First-principles data

## bare Mo(110), reaction Al(iBu)3 → C12H26Al* + H* (by C-H scission; Al(iBu)3 = triisobutylaluminium), 1.54 nm² cell, gas at 10 Pa
transition-state theory on r²SCAN+rVV10 results
remark: this method missed its lab check on sticking probabilities; a lower path may exist; with estimated vibrations
Arrhenius activation energy of the reaction from the adsorbed state (250 °C): 0.43 eV
log10 of the prefactor of the reaction from the adsorbed state in s⁻¹ (250 °C): 13.2
log10 of the rate constant of the reaction from the adsorbed state in s⁻¹ (250 °C): 9.1
log10 of the reverse rate constant in s⁻¹ (250 °C): 4.4
log10 of the reaction probability per collision (250 °C): 0.0

## (100) HfF₄, reaction Hf* + 4 F* + pyridine(g) → Hf vacancy + HfF4(py)(g) (py = pyridine) at a top Hf atom (originally bonded to 6 F), 1.52 nm² surface cell
HSE06-D3(BJ)//r²SCAN+rVV10 results
remark: not checked against measurements
overall reaction energy per atom removed: 2.11 eV

## bare W(110), reaction Hf(NEtMe)4 → Hf(NEtMe)3* + NEtMe* (Hf(NEtMe)4 = tetrakis(ethylmethylamido)hafnium) at a full inhibitor layer of 3-hexyne (bound by hexyne → C6H9* + ½ H2; 3.4 per nm²), less one molecule per cell,, 1.48 nm² cell
r²SCAN+rVV10 results
remark: not checked against measurements; from a constrained structure, not a true saddle
transition-state energy (relative to the separated reactants): 3.68 eV
activation barrier (from the adsorbed state): 4.68 eV
shift of the transition-state energy by the inhibitor (inhibited less uninhibited surface, each at its best site): 6.95 eV

## gaseous CrOBr2, name: dibromooxochromium
PBE0-D3(BJ)//ωB97X-D3(BJ) results
remark: the singlet is spin-contaminated, so the true gap is probably about twice this
electronic energy of the singlet relative to the triplet: 0.42 eV

## IrAl (Pm3̄m), freestanding 3.03-nm-thick (111)-oriented thin film, 35 atomic layers, symmetric Al termination
RPBE on rescaled r²SCAN geometries results
remark: not checked against measurements
excess energy over the bulk crystal (0 K, surplus atoms referred to Al metal): 0.063 eV/atom
excess energy per nominal surface area (0 K, surplus atoms referred to Al metal): 1.11 J/m²

## CH₃-functionalized a-SiO₂ with 4.1 Si-CH₃ sites per nm², C atom (in a molecule with no bond to the surface; bonded to 3 H and C; one of 4 alike) of intact adsorbed Hf(NEtMe)4, at a coverage of 0.69/nm²
HSE06 ΔSCF on r²SCAN+rVV10 geometries results
remark: its lab check passed, but had no case like this; one small patch, and a learned potential made the glass
core-level C 1s binding energy (from the vacuum level of the adsorbate-free surface, calibrated to one measured line): 289.29 eV

## SF₆/NiSi(010) adsorption system, bare substrate, Pnma axes with b < a and b < c, coverage 0.89 × 10¹⁴ cm⁻², molecular state
r²SCAN+rVV10 results
remark: the thin slab distorts; the surface is metastable, as it has a lower form; at best metastable, as a reacted form is lower in r2SCAN+rVV10
shortest nonbonded distance from adsorbate F to surface Ni: 2.95 Å
largest change in S-F bond length on adsorption: 0.007 Å

## aqueous cleavage of the Si-O bond of Si(CH3)2(CH2OC(O)(C(CH3)(=CH2)))-OCH3 by acid hydrolysis with H3O⁺, 3 additional explicit water molecules, 1 M etchant, associative mechanism
ωB97M-V/SMD//B3LYP-D4 results
remark: this method missed its lab check
Gibbs energy of the reactant complex relative to the separated reactants (25 °C): 21.1 kJ/mol
Gibbs energy of the first transition state relative to the separated reactants (Si-O forms and H transfer, 25 °C): 52.6 kJ/mol
Gibbs energy of the intermediate relative to the separated reactants (adduct, 25 °C): 50.5 kJ/mol
Gibbs energy of the second transition state relative to the separated reactants (Si-O breaks and H transfer, 25 °C): 55.6 kJ/mol
Gibbs energy of the product complex relative to the separated reactants (25 °C): 19.6 kJ/mol

## Sn-doped rutile TiO₂ (1 Sn replacing Ti in 8 formula units), film orientation: (110), biaxial strain: 0%, SG: C2/m
DD-PBE0 on r²SCAN+rVV10 geometries results
remark: not checked against measurements
calculated band gap: 3.21 eV

## bare Pt(111) slab, tetrakis(dimethylamido)hafnium adsorbed on a full inhibitor layer of acetylacetone (enol) (bound by Hacac → C5H7O2* + ½ H2; 2.4 per nm²), supercell area 1.67 nm², p_gas = 10 Pa
transition-state theory on r²SCAN+rVV10 results
remark: not checked against measurements; with estimated vibrations
log10 of the equilibrium fractional coverage by the intact molecule, ignoring reactions (250 °C): -10.3

## splitting of surface-bound SiI₃OC(CH₃)(CHC(CH₃)(O)) into surface-bound acac and SiI₃ fragments on the NiSi₂(111) slab terminated by silicon, acac: acetylacetonate
r²SCAN+rVV10//rev-vdW-DF2 results
remark: not checked against measurements; a lower, chelated state may have been missed
reaction energy (each species adsorbed separately): -0.28 eV

## gas-phase reaction TiI4 + H2O → TiI3(OH) + HI
r²SCAN-D4//PBE0-D3(BJ) results
remark: not checked against measurements
reaction enthalpy at 298 K: 3.9 kJ/mol

## β-ZrF₄ (1̄11) surface, reaction ZrCl2* + F* + SiCl4(g) → ZrCl3* + SiFCl3(g) at a top Zr atom (originally bonded to 6 F), 1.80 nm² surface cell
ωB97M-V//r²SCAN+rVV10 results
remark: not checked against measurements; a state may be metastable
reaction energy of the ligand's uptake: -0.04 eV

## amorphous indium gallium zinc oxide with an atomic ratio of In:Ga:Zn = 3:1:2, O atom (bonded to 2 In and 2 Zn; 2.22 Å from the defect) at interstitial H (charge -1; as a hydroxyl; nearest metals Zn at 2.4 Å, Zn at 2.4 Å, In at 2.6 Å, In at 2.7 Å and In at 2.9 Å)
LAK on r²SCAN geometries results
remark: such values missed their lab check; a learned potential made the glass; the structure isn't a minimum in HSE06; it may ionize in a larger cell; metals trap two of the electrons, and in HSE06 such forms are almost never as stable as charge +1; includes a lasting rearrangement of the glass
quadrupole coupling C_Q of ¹⁷O: -1.54 MHz

## gas-phase dissociative electron attachment e⁻ + SnMe2(iPr) → SnMe2⁻ + iPr
ωB97M-V//ωB97X-D3(BJ) results
remark: not checked against measurements
thermochemical threshold energy at 0 K: 0.62 eV

## amorphous indium gallium oxide with an atomic In:Ga ratio of 1:2, O atom (bonded to 2 In and 1 Ga at 1.94 to 2.13 Å), pristine structure from quench run 1
LAK on r²SCAN geometries results
remark: such values missed their lab check; a learned potential made the glass
quadrupole coupling C_Q of ¹⁷O: 4.77 MHz